fcc Au (100) on a rhombohedral Ba2NF (10-14) substrate was studied in r2SCAN+rVV10 with HSE06 band edges (remark: this method failed a lab check: a barrier's change between two metals on one substrate), where its Schottky barrier to the conduction band equals 1.09 eV and its Schottky barrier to the valence band equals 0.753 eV. δ-Ni2Si (001)/orthorhombic BaCl2 (100) was studied in r2SCAN+rVV10 (remark: this method failed a lab check: work of separation), where its work of separation equals 0.763 J m-2. rhombohedral RbDyS2 (11-20)/orthorhombic Ca2Ge (001) was studied in r2SCAN+rVV10 with HSE06 band edges (remark: 4f levels left out), where its band offset VBM(film) − VBM(substrate) equals -3.08 eV and its band offset CBM(film) − CBM(substrate) equals -0.639 eV. Within r2SCAN+rVV10, Pm-3m Fe4N(110) on F-43m CdTe(110) is found to have a shortest interfacial contact distance of 2.58 Å and an interface dipole (ID) of -0.333 eV. body-centered tetragonal In (101) on a tetragonal PbTiO3 (100) substrate was studied in r2SCAN+rVV10 with HSE06 band edges (remark: this method failed a lab check: a barrier's change between two metals on one substrate), where its Schottky barrier to the conduction band equals 0.413 eV and its Schottky barrier to the valence band equals 2.44 eV. NaTl-type LiGa (110) on a γ-Sr2GeSe4 (100) substrate was studied in r2SCAN+rVV10 with HSE06 band edges (remark: this method failed a lab check: a barrier's change between two metals on one substrate), where its Schottky barrier to the conduction band equals 0.829 eV and its Schottky barrier to the valence band equals 1.80 eV. fcc Ag (111) on a cubic Na2S (111) substrate was studied in r2SCAN+rVV10 with HSE06 band edges (remark: this method failed a lab check: a barrier's change between two metals on one substrate), where its Schottky barrier to the conduction band equals 1.51 eV and its Schottky barrier to the valence band equals 2.08 eV. Within hybrid DFT (HSE06), Bi4Ge3O12 (I-43d) is found to have a calculated lowest direct bandgap of 4.99 eV and a calculated band gap including spin-orbit coupling of 4.47 eV. In the lab, it shows a band gap of 4.1 eV (eulytite, 298 K, approximate value) and a band gap of 4.1 eV (eulytite, 298 K, approximate). tetragonal Ga2GeSe (I-42d, #122) was studied in hybrid DFT (HSE06), where its n-type Fermi surface complexity factor Nv*K* from HSE06 equals 0.9, its HSE06 electron effective mass along the lightest direction equals 0.07 m_e, its HSE06 electron effective mass along the heaviest direction equals 0.07 m_e, its min[E_CB2(k) − E_CB1(k)] for k near the CBM (HSE06) equals 0.72 eV, its assured electron complexity factor (HSE06) equals 0.9 and its assured electron DOS mass mde calculated with the HSE06 hybrid functional equals 0.07 m_e. the junction between In0.9375Ga0.0625As0.5P0.5 and InP, coherently strained to (001)-oriented InP was studied in HSE06 + spin-orbit coupling, where its band offset CBM(second layer) − CBM(first layer) equals 0.232 eV, its band offset VBM(first layer) − VBM(second layer) equals 0.298 eV, its calculated energy gap of the first layer equals 0.854 eV and its calculated energy gap of the second layer equals 1.38 eV. Within r2SCAN+rVV10, cubic ZnS (100)/orthorhombic Rb2Se3 (010) is found to have a work of separation of 0.588 J m-2, a shortest interfacial contact distance of 2.39 Å and an interface dipole (ID) of 1.69 eV. I4/mmm VNi3(001) on Fm-3m NaF(100) was studied in r2SCAN+rVV10 with HSE06 band edges (remark: this method failed a lab check: a barrier's change between two metals on one substrate), where its Schottky barrier to the conduction band equals 1.53 eV and its Schottky barrier to the valence band equals 7.31 eV.